Simulation summary

r²SCAN predicts that the (101) Y₄Ag surface [I4/mmm, #139] (6.9 Å thick film) has a calculated bandgap energy of 0.0 eV. LAK gives TaNb₃Co₈Al₄ [Pm3̄m, #221] a calculated bandgap energy of 0.0 eV. WC predicts that a (100)-oriented film of Au₅Cu (~10 Å thick) has a calculated bandgap energy of 0.0 eV. HSE gives the (110) surface of Nb2MoZn [P4/mmm] (11.5 Å film) a calculated bandgap energy of 0.0 eV. LDA gives the (110) CoCuAl₂ surface [Fm3̄m, #225] (6.1 Å thick film) a calculated bandgap energy of 0.0 eV. SCAN predicts that Sc₂InGa₄AlAs₈ [Pm, #6] has a calculated bandgap energy of 0.6 eV. HSE12 predicts that Yb₃AgHg₂Ge₃ [Amm2, #38] has a calculated bandgap energy of 0.0 eV. HSE predicts that the (112̄0) In₃GaP₂Sb₂ surface [R3m, #160] (6.5 Å thick film) has a calculated bandgap energy of 0.9 eV. r²SCAN gives a (101)-oriented film of MnFe₂Al₃ (~8 Å slab cut parallel to {310} of the cubic parent structure, with Cd occupying the outermost Al sites) (remark: doubtful: the cell isn't fully relaxed) a calculated bandgap energy of 0.0 eV. GGA-PBEsol gives the (100) Ba₇GaBi₂O₂ surface [I4/mmm, #139] (7.9 Å thick film) a calculated bandgap energy of 0.0 eV. HSE gives the (110) Nb₃Ni₂ surface [I4/mmm, #139] (4.5 Å thick film) a calculated bandgap energy of 0.0 eV. GGA-PBEsol gives the (101) TaMo₃ surface [P4/nmm, #129] (9.2 Å thick film) a calculated bandgap energy of 0.0 eV. r²SCAN predicts that a (001)-oriented film of Pb₈Te (~10 Å thick, outermost Pb replaced by Ge) has a calculated bandgap energy of 0.0 eV. HSE predicts that ScRu₂Ga₂ [P4/mbm, #127] has a calculated bandgap energy of 0.0 eV. HSE gives the (101̄0) Co₂Ga₂Ge surface [P3̄m1, #164] (13.7 Å thick film) a calculated bandgap energy of 0.0 eV. GW (G₀W₀@PBE) gives an isolated sheet of SbSeCl [P3m1, #156] (1L nanosheet) a calculated bandgap energy of 2.5 eV. HSE gives the (010) Sc₂Ni₂Zn surface [Immm, #71] (7.7 Å thick film) a calculated bandgap energy of 0.0 eV. HSE gives the (101̄0) NbCo₂ surface [P6₃/mmc, #194] (12.2 Å thick film) a calculated bandgap energy of 0.0 eV. In the lab, bulk NbCo2 (MgCu2 type, Fd-3m) shows a band gap of 0 eV (a metal, no gap). HSE06+D3 predicts that SiAsS [P-1] has a calculated bandgap energy of 2.0 eV. HSE gives the (010) Cs₃IrF₆ surface [C2/m, #12] (12.8 Å thick film) a calculated bandgap energy of 3.4 eV. r²SCAN gives the (101) VMo₄Si₃ surface [I4/mcm, #140] (6.4 Å thick film) a calculated bandgap energy of 0.0 eV. rev-vdW-DF2 gives the (110) surface of AlBiS2 [P2/c] (9.6 Å film) a calculated bandgap energy of 0.6 eV. GGA-PBEsol predicts that the (110) PtIn₅ surface [I4/mcm, #140] (3.5 Å thick film) has a calculated bandgap energy of 0.0 eV. rev-vdW-DF2 predicts that the (100) SrGaAlS₄ surface [P4/nbm, #125] (11.0 Å thick film) has a calculated bandgap energy of 2.6 eV. HISS gives an isolated sheet of Sb₆SeTe₈ [C2/m, #12] (2L) a calculated bandgap energy of 0.9 eV. rVV10+SOC gives La₂Ru₂Ir₂As₃P [C2, #5] a calculated bandgap energy of 0.0 eV. HISS gives the (010) Pd₃Ge surface [Pnma, #62] (3.9 Å thick film) a calculated bandgap energy of 0.0 eV. LDA gives the (010) Ca₂Cu₂Sn surface [C2/c, #15] (5.6 Å thick film) a calculated bandgap energy of 0.0 eV. HSE predicts that the (100) surface of LaSc2Al2 [P4/mbm] (8.5 Å film) has a calculated bandgap energy of 0.0 eV. mBEEF predicts that the (010) Sc₂Se₃ surface [P2₁/m, #11] (9.5 Å thick film) has a calculated bandgap energy of 1.7 eV. Experiment gives bulk Sc2Se3 (Fddd) a band gap of 2.13 eV. HISS gives the (101) surface of AuGaSe2 [I-42m] (10.3 Å film) a calculated bandgap energy of 2.9 eV. r²SCAN predicts that CrRh₅ [P6̄2m, #189] has a calculated bandgap energy of 0.0 eV.